Task: estimate the PBEsol on HSE06 geometries result for N on the O site (N_O) in hafnon (HfSiO4) (charge 0, spin 1/2, about Cs symmetry, nucleus: O with 1 Si at 1.62 Å and 2 Hf at 2.11 to 2.26 Å, 2.81 Å from the atom with the most spin, mean of 2 alike) (remark: the sign means little, as η is near 1).
Answer: quadrupole coupling eQVzz/h of ¹⁷O 2.37 MHz

Task: estimate the PBE0-D3(BJ)/SMD//B3LYP-D4 result for H3PO4-induced Si–N bond rupture in SiH2(NH2)–NHSiH3 (a model compound for polysilazane or hydrogen-rich nitride) in aqueous media (3 additional explicit water molecules, 1 M etchant, associative mechanism) (remark: this method missed its lab check; no saddle was found, so a constrained structure stands in for it).
Answer: Gibbs energy of the third transition state relative to the separated reactants (Si-N breaks, 25 °C) -10.6 kJ/mol

Q: What does ωB97M(2)//PBE0-D3(BJ) give for the gas-phase reaction BH2(NEt2) → BH2(NHEt) + C2H4 (remark: not checked against measurements)?
A: The activation enthalpy at 298 K (one step) is 366.6 kJ/mol.

Q: What does r2SCAN on r2SCAN+rVV10 geometries give for a Mo atom (bonded to 2 O and 2 Cl, and to Ni of the surface) of intact adsorbed MoO2Cl2 on clean NiAl(110) (adsorbed at an areal density of 1.08/nm²)?
A: The Bader charge of Mo (ground state) is 1.75 e, the Bader charge of Mo (with the core hole, counting its charge) is 1.31 e and the adsorbate's gain of Bader electrons with the core hole (which overstates the charge transfer) is 1.22.

Q: What does r2SCAN ΔSCF on r2SCAN+rVV10 geometries give for a Cl atom (bonded to Hf, and to 2 Ru of the surface; one of 2 alike) of intact adsorbed HfCp2Cl2 on bare (0001)-oriented ruthenium surface (adsorbed at an areal density of 0.99/nm²) (remark: not checked against measurements; at best metastable, as a reacted form is lower)?
A: The core-level Cl 2p3/2 binding-energy shift (relative to Cl bonded to Hf in gaseous HfCp2Cl2, after adding the adsorbate-free surface's work function) is 0.08 eV, the initial-state part of the Cl 2p3/2 shift (relative to Cl bonded to Hf in gaseous HfCp2Cl2, after adding the adsorbate-free surface's work function) is 2.78 eV and the final-state (screening) part of the Cl 2p3/2 shift (relative to Cl bonded to Hf in gaseous HfCp2Cl2, after adding the adsorbate-free surface's work function) is -2.70 eV.

Q: What does DD-r2SCAN give for C at an interstitial site (C_i) in monoclinic HfO2 (ground-state configuration in each charge state) (remark: not checked against measurements)?
A: The lowest principal value of the elastic dipole (positive if it expands the crystal) (charge +2, Fermi level at the valence band top) is 3.1 eV, the middle principal value of the elastic dipole (positive if it expands the crystal) (charge +2, Fermi level at the valence band top) is 7.9 eV and the highest principal value of the elastic dipole (positive if it expands the crystal) (charge +2, Fermi level at the valence band top) is 13.3 eV.

Task: estimate the ωB97M-V//r2SCAN+rVV10 result for adsorption system of H2O2 on hydroxylated ZrO2(-111) (monoclinic phase), 4.5 bridging OH nm^-2 (not dissociated, surface concentration 0.75E14 cm-2) (remark: not checked against measurements; at best metastable, as a reacted form is lower in r2SCAN+rVV10; a bond of the surface opens).
Answer: adsorption energy (negative if bound) -1.32 eV

Q: What does r2SCAN-D4//ωB97X-D3(BJ) give for the gas-phase dissociative ionization e⁻ + GaClBr2 → GaClBr⁺ + Br + 2 e⁻ (remark: not checked against measurements)?
A: The thermochemical threshold energy at 0 K is 11.60 eV.

Q: What does r2SCAN-D4//ωB97X-D3(BJ) give for the gas-phase dissociative ionization e⁻ + LaCl2(SMe) → LaCl(SMe) + Cl⁺ + 2 e⁻ (remark: not checked against measurements)?
A: The thermochemical threshold energy at 0 K is 18.34 eV.

Task: estimate the HSE06-D3(BJ)//r2SCAN+rVV10 result for the reaction O-H* + Hf(NMe2)4 → O-Hf(NMe2)3* + HNMe2 (Hf(NMe2)4 = tetrakis(dimethylamido)hafnium) at a full inhibitor layer of (dimethylamino)trimethylsilane (bound by SiMe3(NMe2) + H* → SiC3H9* + C2H7N; 2.0 per nm²), less one molecule per cell, on β-Si3N4(0001) with 6.0 OH and 6.0 NH per nm² (1.50 nm² cell) (remark: not checked against measurements; from a constrained structure, not a true saddle; the slab has a lower form).
Answer: transition-state energy (relative to the separated reactants) -1.21 eV, activation barrier (from the adsorbed state) 0.15 eV and shift of the transition-state energy by the inhibitor (inhibited less uninhibited surface, each at its best site) -0.20 eV

Q: What does DD-RSH-CAM give for Zr on the Al site (Zr_Al) in 2H-AlN?
A: The distance from the Zr atom to its nearest neighbour, N (charge +1) is 2.02 Å, the displacement of the Zr atom from the lattice site (charge +1) is 0.07 Å, the distance from the Zr atom to its nearest neighbour, N (charge 0) is 2.04 Å, the displacement of the Zr atom from the lattice site (charge 0) is 0.23 Å, the distance from the Zr atom to its nearest neighbour, N (charge -1) is 2.14 Å and the displacement of the Zr atom from the lattice site (charge -1) is 0.35 Å.

Task: estimate the DFT (r2SCAN) result for Ga2O3 in C2/m, monoclinic (monoclinic β-gallia structure, b < c < a, β = 104°, isotropic in-plane tensile strain in (010), stress-free along the normal).
Answer: strain normal to the plane (at 0.8% biaxial strain) -0.5 %, strain normal to the plane (at 2% biaxial strain) -1.1 %, strain normal to the plane (at 4% biaxial strain) -2.0 % and strain normal to the plane (at 6% biaxial strain) -2.8 %